{"compound": "the reaction RuH2(PF3)2* → RuH2(PF3)* + PF3* on Ru(0001)", "method": "harmonic transition-state theory on RPBE//rev-vdW-DF2", "remark": "a ligand is bound by another atom than usual; an earlier saddle may be higher", "log10 of the forward rate constant in s⁻¹ (200 °C)": 9.0, "log10 of the forward rate constant in s⁻¹ (300 °C)": 9.7, "log10 of the forward rate constant in s⁻¹ (400 °C)": 10.2}
{"compound": "decomposition of adsorbed Mo(C2H5)Cl3 to adsorbed MoCl3 and adsorbed C2H5 on the Mo(110) surface", "method": "harmonic transition-state theory on r2SCAN+rVV10//rev-vdW-DF2", "remark": "the same calculation in rev-vdW-DF2 missed its lab check on barriers; a bond is so stretched that an adsorbate may be little more than its pieces; only an estimate, as no saddle converged", "log10 of the forward rate constant in s⁻¹ (200 °C)": 11.4, "log10 of the forward rate constant in s⁻¹ (300 °C)": 11.6, "log10 of the forward rate constant in s⁻¹ (400 °C)": 11.8}
{"compound": "Al(CH3)3* → Al(CH3)2* + CH3* on Rh(111) with 7.0 CH3/nm² preadsorbed", "system": "lateral cell area: 1.01 nm²", "method": "harmonic transition-state theory on RPBE//rev-vdW-DF2", "remark": "the saddle has no imaginary mode on a rigid slab; the saddle is mainly another motion than the bond's breaking; may be too fast, as any rise to the separated fragments isn't counted; the reactant is unbound in this method, so this means little", "log10 of the forward rate constant in s⁻¹ (200 °C)": -13.3, "log10 of the forward rate constant in s⁻¹ (300 °C)": -9.3, "log10 of the forward rate constant in s⁻¹ (400 °C)": -6.6}